First-principles data

Q: What does GGA-PBEsol give for trigonal Zr2S in P-3m1?
A: The (ρλ)_ab is 27.67 10⁻¹⁶ Ω m² and the ρλ along the c-axis is 22.04 10⁻¹⁶ Ω m².

Task: estimate the r²SCAN result for tetragonal Al2CuCo in P4/mmm (in the TiCuAl2 lattice) (remark: doubtful: two programs disagree under PBEsol).
Answer: (ρλ)_ab 13.57 10⁻¹⁶ Ω m²

Task: estimate the r²SCAN result for LuTe in P4/nmm.
Answer: (ρλ)_ab 15.73 10⁻¹⁶ Ω m² and ρλ along the c-axis 45.32 10⁻¹⁶ Ω m²

Q: What does GGA-PBEsol give for hexagonal Ba2Zn2SiSn in P-6m2?
A: The (ρλ)_ab is 36.08 10⁻¹⁶ Ω m², the ρλ along the c-axis is 116.4 10⁻¹⁶ Ω m², the νH is 0.240, the longitudinal sound velocity vl (polycrystalline) is 3.882 km/s, the aggregate shear-wave velocity VS is 2.270 km/s and the elastic Debye temperature θD is 246.1 K.

Q: What does GGA-PBEsol give for CaF2-type NiSi2 (biaxially strained by +3.6% in the (111) plane, cell otherwise fixed)?
A: The (ρλ)_ab is 11.38 10⁻¹⁶ Ω m², the ρλ along the c-axis is 13.64 10⁻¹⁶ Ω m², the E_strain is 34.74 meV atom⁻¹ and the average in-plane stress (tensile positive) is 10.94 GPa.

Task: estimate the WC result for hexagonal GaIn in P-6m2.
Answer: (ρλ)_ab 7.396 10⁻¹⁶ Ω m² and ρλ along the c-axis 6.273 10⁻¹⁶ Ω m²

Task: estimate the GGA-PBEsol result for hexagonal InAuBa in P-6m2 (in the BaPdIn lattice).
Answer: (ρλ)_ab 16.75 10⁻¹⁶ Ω m² and ρλ along the c-axis 12.63 10⁻¹⁶ Ω m²

Task: estimate the GGA-PBEsol result for Zr2WTi3 in R-3m.
Answer: (ρλ)_ab 11.46 10⁻¹⁶ Ω m², ρλ along the c-axis 10.34 10⁻¹⁶ Ω m², νH 0.387, longitudinal sound velocity vl (polycrystalline) 4.696 km/s, aggregate shear-wave velocity VS 2.017 km/s and elastic Debye temperature θD 257.5 K

Task: estimate the GGA-PBEsol result for Si3Sn in I4/mmm.
Answer: (ρλ)_ab 3.960 10⁻¹⁶ Ω m² and ρλ along the c-axis 4.944 10⁻¹⁶ Ω m²

Task: estimate the r²SCAN result for rhombohedral ScCaTeSe in R3m.
Answer: (ρλ)_ab 16.41 10⁻¹⁶ Ω m² and ρλ along the c-axis 32.93 10⁻¹⁶ Ω m²

Q: What does GGA-PBEsol give for hexagonal Cu2AsTe in P-6m2?
A: The (ρλ)_ab is 9.162 10⁻¹⁶ Ω m² and the ρλ along the c-axis is 6.825 10⁻¹⁶ Ω m².

Task: estimate the GGA-PBEsol result for BaPdInAl2 in I4mm.
Answer: (ρλ)_ab 12.31 10⁻¹⁶ Ω m², ρλ along the c-axis 20.21 10⁻¹⁶ Ω m², νH 0.303, longitudinal sound velocity vl (polycrystalline) 4.175 km/s, aggregate shear-wave velocity VS 2.221 km/s and elastic Debye temperature θD 258.9 K